optB88-vdW//rev-vdW-DF2 gives the reaction Ru(cyclo[CH2CHCHCHCHCH])(PhEt)* → Ru(PhEt)* + cyclo[CH2CHCHCHCHCH]* on Ru(0001) (PhEt: ethylbenzene) (remark: the same calculation in rev-vdW-DF2 missed its lab check; the saddle has no imaginary mode on a rigid slab; the barrier may be far too high, as the path may not begin at the reactant's lowest pose; DFT didn't follow the whole path) an Ea from the adsorbed reactant of 1.00 eV.